DFT results

* Ca₂Ti₃O₈ in P6₃mc, No. 186: r2SCAN meta-GGA band gap pressure coefficient 12.0 meV/GPa, computed band gap volume deformation potential -1.56 eV, computed volume deformation potential of the minimum direct band gap -1.92 eV, bulk modulus of elasticity 131 GPa
* BaNi₂Sn₂ in C2/m, No. 12, 119Sn nuclear gamma resonance (NGR) spectrum: r2SCAN meta-GGA isomeric shift of Sn referred to CaSnO₃ or SnO₂ 1.93 mm/s, quadrupole splitting ΔEQ of Sn -1.44 mm/s, main component Vzz of the EFG tensor at Sn 17.3 ×10²¹ V/m², asymmetry parameter η of the Sn EFG tensor 0.11
* CaY₃ in P4/mmm, No. 123: r2SCAN meta-GGA maximum spin moment within an atomic sphere 0.13 Bohr magnetons
* NiRuSi in Pnma: r2SCAN meta-GGA real dielectric function ε1(633 nm) 6.4, imaginary permittivity ε″ at 633 nm 19
* Sr2Cu2ZrS5 in C2/m: r2SCAN meta-GGA main component Vzz of the EFG tensor at Sr 4.97 ×10²¹ V/m², asymmetry parameter η of the Sr EFG tensor 0.37, Sr quadrupolar coupling magnitude 36.7 MHz, frequency of the uppermost Sr NQR line 6.05 MHz, main component Vzz of the EFG tensor at Cu 2.07 ×10²¹ V/m², asymmetry parameter η of the Cu EFG tensor 0.26
* BaPt₄As₆ in C2/c, No. 15: r2SCAN meta-GGA effective mass of holes in the b direction 0.36 m_e, effective mass of holes in a direction inclined at 23° to [101̄] 0.37 m_e, effective mass of holes in a direction inclined at 4° to [101] 0.55 m_e
* Y₃Rh₂Ge₂ in Pbcm, No. 57: r2SCAN meta-GGA formation energy from the elements -1.0 eV per atom
* MgHfF₆ in Fm3̄m, No. 225: r2SCAN shifted to the HSE06 gap optical absorption edge at 10 μm⁻¹ (direct transitions only) 10.10 eV, direct absorption coefficient at 589 nm 0.00 per μm, ideal solar cell efficiency η (thickness L = 0.5 μm, direct absorption) 0.0 %
* Sc₅TeSe₅ in C2/m, No. 12: r2SCAN meta-GGA occupation n_3d per Sc atom 1.8, scandium 3d band centre (filled states only, Fermi level at zero) -3.41 eV, occupation n_5s per Te atom 1.7, tellurium 5s band centre (filled states only, Fermi level at zero) -13.10 eV, occupation n_5p per Te atom 4.6, tellurium 5p band centre (filled states only, Fermi level at zero) -4.74 eV
* TiIr in Pm-3m: r2SCAN meta-GGA density of electronic states at εF 0.96 per eV per atom
* KLiPbO₃ in P2₁/m, No. 11: r2SCAN meta-GGA average volume per atom 15 Å^3/atom
* Ta6W5Al in Immm: r2SCAN meta-GGA DOS at the Fermi level (SOC included) 0.64 per eV per atom, SOC-corrected cohesive energy 7.35 eV per atom